Computed values

Crystal & Space group & Case & Method & Result \\
\hline
CuGa$_{2}$Gd$_{3}$Mg$_{3}$ & P$\bar{6}$2m, hexagonal & 155Gd nuclear gamma resonance (NGR) spectrum & r2SCAN & isomer shift against a source in SmPd3 (Gd) 0.36 mm/s; quadrupole coupling (Gd) 4.50 mm/s; field gradient Vzz (Gd) 10.2 ×10²¹ V/m² \\
GdMo$_{4}$Na$_{5}$O$_{16}$ & I4$_{1}$/a, tetragonal & 155Gd nuclear gamma resonance (NGR) spectrum & r2SCAN & isomer shift against a source in SmPd3 (Gd) 0.58 mm/s; quadrupole coupling (Gd) -1.81 mm/s; field gradient Vzz (Gd) -4.10 ×10²¹ V/m²; field gradient's asymmetry (Gd) 0.00 \\
Cl$_{6}$GdK$_{3}$ & P2$_{1}$/c, monoclinic & 155Gd nuclear gamma resonance (NGR) spectrum & r²SCAN+rVV10 & isomer shift against a source in SmPd3 (Gd) 0.51 mm/s; quadrupole coupling (Gd) 0.79 mm/s; field gradient Vzz (Gd) 1.80 ×10²¹ V/m²; field gradient's asymmetry (Gd) 0.79 \\
CrGdO$_{6}$Te & P$\bar{3}$1c, trigonal & 155Gd nuclear gamma resonance (NGR) spectrum & r2SCAN & isomer shift against a source in SmPd3 (Gd) 0.55 mm/s; quadrupole coupling (Gd) -3.75 mm/s; field gradient Vzz (Gd) -8.53 ×10²¹ V/m²; field gradient's asymmetry (Gd) 0.00 \\